{"formula": "Mg6Pd2Sn", "sg": "Immm, No. 71", "xc": "r2SCAN", "mean Bader basin volume (Mg) [Å³]": 8.5, "mean Bader basin volume (Pd) [Å³]": 41.1, "mean Bader basin volume (Sn) [Å³]": 50.5}
{"formula": "Y5SiSe4", "sg": "I4/m", "xc": "r2SCAN", "mean Bader basin volume (Y) [Å³]": 16.1, "mean Bader basin volume (Si) [Å³]": 34.3, "mean Bader basin volume (Se) [Å³]": 31.9}